Simulation summary

amorphous ternary oxide containing indium and gallium in a mole ratio of 1 to 2, O atom (bonded to 3 Ga; to 1 In and 2 Ga without the defect; 2.38 Å from the defect) at an O vacancy holding two H (charge +2; as one H on metal and a hydroxyl; the missing O was bonded to 4 Ga; nearest metals Ga at 1.8 Å, Ga at 2.0 Å, Ga at 2.2 Å, Ga at 2.2 Å and Ga at 3.3 Å) by HSE06 on r²SCAN geometries (remark: such values missed their lab check; a learned potential made the glass) → quadrupole coupling C_Q of ¹⁷O -3.59 MHz